compound	method	remark	result	measured
AlP(110) covered by Nb3Te(110)	r2SCAN+rVV10 with HSE06 band edges	this method failed a lab check: a barrier's change between two metals on one substrate	n-type Schottky barrier 0.66 eV; p-type Schottky barrier 1.60 eV	-
LaZn deposited on ZnO(0001)	r2SCAN with HSE06 band edges	this method failed its lab check	n-type Schottky barrier -0.79 eV; p-type Schottky barrier 3.29 eV	-
HfRh deposited on Ge(001)	r2SCAN with HSE06 band edges	this method failed its lab check	n-type Schottky barrier 0.45 eV; p-type Schottky barrier 0.20 eV	-
Sb2S3(100) covered by ScAl3(100)	r2SCAN+rVV10 with HSE06 band edges	this method failed a lab check: a barrier's change between two metals on one substrate	n-type Schottky barrier 0.74 eV; p-type Schottky barrier 1.04 eV	-
LaOs2 deposited on Si(001)	r2SCAN with HSE06 band edges	this method failed its lab check	n-type Schottky barrier 0.23 eV; p-type Schottky barrier 0.89 eV	-
ZrAl3 deposited on InP(001)	r2SCAN with HSE06 band edges	this method failed its lab check	n-type Schottky barrier 0.23 eV; p-type Schottky barrier 1.11 eV	-
NiSi deposited on Si(111), with segregated N	r2SCAN with HSE06 band edges	this method failed its lab check	n-type Schottky barrier 0.54 eV; p-type Schottky barrier 0.57 eV	-
NiAl on 6H-SiC(0001)	r2SCAN with HSE06 band edges	this method failed its lab check	n-type Schottky barrier 1.02 eV; p-type Schottky barrier 1.89 eV	NiAl on SiC (6H): Schottky barrier for holes 1.37 eV (p-type, I-V)
Ti2Pd deposited on GaAs(001)	r2SCAN with HSE06 band edges	this method failed its lab check	n-type Schottky barrier 0.47 eV; p-type Schottky barrier 0.76 eV	-
Im-3m Cs(110) on Pmn21 AgCd2GaS4(010)	r2SCAN+rVV10 with HSE06 band edges	this method failed a lab check: a barrier's change between two metals on one substrate	n-type Schottky barrier -0.35 eV; p-type Schottky barrier 2.57 eV	-
CoAl(110) on Hf-ended SrHfO3(010) (orthorhombic perovskite structure)	r2SCAN+rVV10 with HSE06 band edges	-	n-type Schottky barrier 2.23 eV	-
HfRh3 deposited on Ge(110)	r2SCAN with HSE06 band edges	this method failed its lab check	n-type Schottky barrier 0.58 eV; p-type Schottky barrier 0.07 eV	-
Mg4Ta2O9(0001) covered by Ti(0001)	r2SCAN+rVV10 with HSE06 band edges	this method failed a lab check: a barrier's change between two metals on one substrate	n-type Schottky barrier 0.33 eV; p-type Schottky barrier 5.56 eV	-
Pbcn Mo2C(010) on Pmc21 AlInN2(010) [wurtzite (10-10)]	r2SCAN+rVV10 with HSE06 band edges	this method failed a lab check: a barrier's change between two metals on one substrate	n-type Schottky barrier 0.22 eV; p-type Schottky barrier 2.29 eV	-
IrGa deposited on diamond(110)	r2SCAN with HSE06 band edges	this method failed its lab check	n-type Schottky barrier 4.32 eV; p-type Schottky barrier 0.98 eV	-
Sr3GeO(100) covered by RhTe(10-10)	r2SCAN+rVV10 with HSE06 band edges	this method failed a lab check: a barrier's change between two metals on one substrate	n-type Schottky barrier 0.85 eV; p-type Schottky barrier -0.19 eV	-
RhGa deposited on c-BN(001)	r2SCAN with HSE06 band edges	this method failed its lab check	n-type Schottky barrier 2.99 eV; p-type Schottky barrier 2.79 eV	-
TiCu deposited on SiGe(001)	r2SCAN with HSE06 band edges	this method failed its lab check	n-type Schottky barrier 0.53 eV; p-type Schottky barrier 0.50 eV	-
NiSi on Si(111), with segregated S	r2SCAN with HSE06 band edges	this method failed its lab check	n-type Schottky barrier 0.52 eV; p-type Schottky barrier 0.60 eV	-
CdTe(110) covered by LaSn3(110)	r2SCAN+rVV10 with HSE06 band edges	this method failed a lab check: a barrier's change between two metals on one substrate	n-type Schottky barrier 0.04 eV; p-type Schottky barrier 1.25 eV	-
ScAs deposited on GaP(001)	r2SCAN with HSE06 band edges	this method failed a lab check: a barrier's change between two contacts on one III–V crystal; this method failed a lab check: a barrier's change between two nitrides or other such compounds on Si or Ge	n-type Schottky barrier 1.07 eV; p-type Schottky barrier 1.16 eV	-
TiSi2 deposited on Si(001), with segregated Sn	r2SCAN with HSE06 band edges	this method failed its lab check	n-type Schottky barrier 0.43 eV; p-type Schottky barrier 0.69 eV	-
1L-ZrSe2/WSi2(110)	r2SCAN+rVV10 with HSE06 band edges	this method failed a lab check: a barrier's change between two contacts, against spectra	n-type Schottky barrier 0.307 eV; p-type Schottky barrier 0.735 eV	-
SrBi2Ta2O9(100) covered by MoSi2(110)	r2SCAN+rVV10 with HSE06 band edges	this method failed a lab check: a barrier's change between two metals on one substrate	n-type Schottky barrier 0.24 eV; p-type Schottky barrier 3.50 eV	-
Fm-3m Pt(100) on P63mc GaN(10-10)	r2SCAN+rVV10 with HSE06 band edges	this method failed a lab check: a barrier's change between two metals on one substrate	n-type Schottky barrier 1.82 eV; p-type Schottky barrier 1.38 eV	Pt on GaN: Schottky barrier for electrons 1 eV (film, unintentionally doped n-type, approximate, capacitance-voltage), Schottky barrier for holes 1.4 eV (p-type, chemically cleaned, air-exposed, SXPS)
RhGe deposited on AlGaSb2(001)	r2SCAN with HSE06 band edges	this method failed a lab check: a barrier's change between two contacts on one III–V crystal; this method failed a lab check: a barrier's change between two nitrides or other such compounds on Si or Ge	n-type Schottky barrier 0.46 eV; p-type Schottky barrier 0.39 eV	-
Gd5Si3 deposited on 4H-SiC(000-1)	r2SCAN with HSE06 band edges	this method failed its lab check; 4f levels left out	n-type Schottky barrier 2.40 eV; p-type Schottky barrier 0.74 eV	-
LaB6 on c-BN(001)	r2SCAN with HSE06 band edges	this method failed its lab check	n-type Schottky barrier 2.24 eV; p-type Schottky barrier 3.55 eV	-
RhTe deposited on GaN(0001)	r2SCAN with HSE06 band edges	this method failed its lab check	n-type Schottky barrier 0.15 eV; p-type Schottky barrier 3.00 eV	-
C(110) (diamond structure)–Nb(110) interface	r2SCAN+rVV10 with HSE06 band edges	-	n-type Schottky barrier 4.18 eV	-
WO3(001) covered by Ga(001)	r2SCAN+rVV10 with HSE06 band edges	this method failed a lab check: a barrier's change between two metals on one substrate	n-type Schottky barrier -0.76 eV; p-type Schottky barrier 2.42 eV	-
TaCr2 deposited on Si(110)	r2SCAN with HSE06 band edges	this method failed its lab check	n-type Schottky barrier 0.42 eV; p-type Schottky barrier 0.70 eV	-